Computed values

With rev-vdW-DF2, we obtain for an ordered monolayer of the thiol C12H10S (R-SH → RS* + ½ H2, R = biphenyl-4-yl) on unmodified copper (100) (5.26 molecules per nm², 2 per cell) (remark: not checked against measurements) a bare-substrate work function of 4.81 eV. With rev-vdW-DF2, we obtain for an ordered monolayer of the carboxylic acid C9H18O2 (R-COOH → RCOO* + ½ H2, R = octyl) on unmodified tantalum (110) (4.35 molecules per nm², 1 per cell) (remark: not checked against measurements) a bare-substrate work function of 5.03 eV. Calculations on an ordered monolayer of the sulfonic acid C4H10O3S (R-SO3H → RSO3* + ½ H2, R = butyl) on unmodified ruthenium (0001) (4.54 molecules per nm², 2 per cell) with optB88-vdW on rev-vdW-DF2 geometries (remark: not checked against measurements; noisy by about 0.05 eV) yield a bare-substrate work function of 5.32 eV. With optB88-vdW on rev-vdW-DF2 geometries, we obtain for an ordered monolayer of the alcohol C18H38O (R-OH → RO* + ½ H2, R = octadecyl) on bare W(110) (4.04 molecules per nm², 2 per cell) (remark: not checked against measurements; noisy by about 0.05 eV) a bare-substrate work function of 5.07 eV. With r2SCAN+rVV10 on rev-vdW-DF2 geometries, we obtain for an ordered monolayer of the thiol C12H10S (R-SH → RS* + ½ H2, R = biphenyl-4-yl) on bare Au(111) (3.43 molecules per nm², 1 per cell) (remark: not checked against measurements; without the herringbone reconstruction) a bare-substrate work function of 5.28 eV. With r2SCAN+rVV10 on rev-vdW-DF2 geometries, we obtain for an ordered monolayer of the carboxylic acid C13H23F3O2 (R-COOH → RCOO* + ½ H2, R = 12,12,12-trifluorododecyl) on unmodified molybdenum (110) (3.58 molecules per nm², 1 per cell) (remark: not checked against measurements) a bare-substrate work function of 4.76 eV. Calculations on an ordered monolayer of the thiol C4H10S (R-SH → RS* + ½ H2, R = butyl) on bare Ag(111) (3.97 molecules per nm², 2 per cell) with optB88-vdW on rev-vdW-DF2 geometries (remark: not checked against measurements; noisy by about 0.05 eV) yield a bare-substrate work function of 4.81 eV. Calculations on an ordered monolayer of the phosphonic acid C11H23O3P (R-PO(OH)2 → RPO3H* + ½ H2, R = undec-10-enyl) on bare Co(0001) (3.17 molecules per nm², 1 per cell) with optB88-vdW on rev-vdW-DF2 geometries (remark: not checked against measurements; noisy by about 0.05 eV) yield a bare-substrate work function of 5.24 eV. Calculations on an ordered monolayer of the thiol C8H18S (R-SH → RS* + ½ H2, R = octyl) on unmodified iridium (111) (4.49 molecules per nm², 2 per cell) with r2SCAN+rVV10 on rev-vdW-DF2 geometries (remark: not checked against measurements) yield a bare-substrate work function of 5.64 eV. Calculations on an ordered monolayer of the thiol C11H24S (R-SH → RS* + ½ H2, R = undecyl) on bare Pt(111) (5 molecules per nm², 1 per cell) with optB88-vdW on rev-vdW-DF2 geometries (remark: not checked against measurements; noisy by about 0.05 eV) yield a bare-substrate work function of 5.99 eV. Calculations on an ordered monolayer of the phosphonic acid C18H39O3P (R-PO(OH)2 → RPO3* + H2, R = octadecyl) on bare TiN(100) surface (4.48 molecules per nm², 2 per cell) with rev-vdW-DF2 (remark: not checked against measurements) yield a bare-substrate work function of 3.19 eV.